* Tl3CrSe4 [I-43m]: r²SCAN+rVV10 normalized volume derivative of the magnetic moment, (V/M)(dM/dV) -0.12, bulk modulus 29.4 GPa
* YCo₃GeB [P6/mmm]: r2SCAN normalized volume derivative of the magnetic moment, (V/M)(dM/dV) 7.37, bulk modulus 182 GPa
* Zr₂FeCo₃ [P6₃/mmc]: r2SCAN normalized volume derivative of the magnetic moment, (V/M)(dM/dV) 1.45, bulk modulus 150 GPa
* quaternary Heusler MnFeNiGa [F-43m]: r2SCAN normalized volume derivative of the magnetic moment, (V/M)(dM/dV) 0.89, bulk modulus 142 GPa